Computed values

We ran r2SCAN on YScHf in Cmcm, #63 and found that its mean net atomic charge of Y from Bader analysis is 0.08 e, its mean net atomic charge of Sc from Bader analysis is 1.15 e and its mean net atomic charge of Hf from Bader analysis is -1.22 e.
When HfP2S6 in P42/m is calculated with HSE06, the calculated direct gap E_g^dir is 3.07 eV, the calculated band gap in the presence of spin-orbit coupling is 2.70 eV and the calculated spin-orbit-corrected direct band-gap energy is 3.06 eV.
When HfTa2Ga in Cmcm is calculated with r2SCAN, the elastic stiffness C44 is 70.8 GPa, the elastic stiffness C55 is 109 GPa and the elastic stiffness C66 is 60.4 GPa.
When HfAgAuZn in F-43m, #216 is calculated with r2SCAN, the number of 3d electrons per zinc atom in filled states is 10 and the centre of gravity of the occupied Zn 3d states with respect to the Fermi energy is -7.50 eV.
We ran r2SCAN+rVV10 on CsK2CeCl8 in P2/m, #10 and found that its calculated electronic band gap is 0.0 eV.
We ran r2SCAN+rVV10 on C10H8BrN3O2 in P-1, #2 and found that its mean atoms-in-molecules (AIM) basin volume for C is 9.9 Å³, its mean atoms-in-molecules (AIM) basin volume for H is 6.5 Å³, its mean atoms-in-molecules (AIM) basin volume for O is 16.6 Å³, its mean atoms-in-molecules (AIM) basin volume for N is 10.7 Å³ and its mean atoms-in-molecules (AIM) basin volume for Br is 29.2 Å³.
We ran r2SCAN on Ca2Ir4CuGe3 in P-4m2 and found that its calculated electronic band gap is 0.0 eV.
When La2YInC in P4/mmm, #123 is calculated with r2SCAN, the CIE L* is 76, the a* value is -2, the CIELAB yellow-blue coordinate b* is 4 and the C* (CIELAB color) is 5.
When Sc2HfIr3 in P4/mmm is calculated with r2SCAN, the D(E_F) is 0.31 per eV per atom.
We ran r2SCAN on Zr6CoIn2 in P-62m and found that its magnitude of C_Q(In) is 292 MHz and its highest-frequency In NQR line is 48.7 MHz.
When Cs2KAsCl6 in Fm-3m, #225 is calculated with r2SCAN+rVV10, the m_e* is 0.78 m0.
We ran r2SCAN on Ba2YReO6 in Fm-3m and found that its magnitude of the Re spin magnetic moment with spin-orbit coupling is 0.89 μB and its total spin moment M_spin with spin–orbit coupling (SOC) is 1.94 μB per formula unit.
When CsErTa6Cl18 in P-31c, #163 is calculated with r2SCAN+rVV10, the electron density-of-states effective mass is 7.3 m0, the N_C (300 K) is 5e+20 cm⁻³, the energy separation between the two lowest conduction bands is 0.00 eV, the hole effective mass m_p* is 2.7 m0, the density of states effective mass of holes is 5.1 m0 and the valence band effective density of states N_v at 300 K is 2.9e+20 cm⁻³.
When LiTb2FeO6 in R-3, #148 is calculated with r2SCAN+U, the electron density-of-states effective mass is 7.7 m0, the N_C (300 K) is 5.3e+20 cm⁻³, the energy offset of the next same-spin conduction band is 0.06 eV, the hole effective mass m_p* is 1.4 m0, the density of states effective mass of holes is 1.6 m0 and the valence band effective density of states N_v at 300 K is 5.3e+19 cm⁻³.
When YIr2Al3 in P6/mmm is calculated with r2SCAN, the optical reflectivity R at 450 nm is 35 %, the optical reflectivity R at 550 nm is 38 %, the optical reflectivity R at 633 nm is 48 % and the optical reflectivity R at 650 nm is 50 %.
We ran r2SCAN+U+rVV10 on Cs2RbVBr6 in Fm-3m and found that its mean net atomic charge of Cs from Bader analysis is 0.88 e, its mean net atomic charge of Rb from Bader analysis is 0.82 e, its mean net atomic charge of V from Bader analysis is 1.66 e and its mean net atomic charge of Br from Bader analysis is -0.71 e.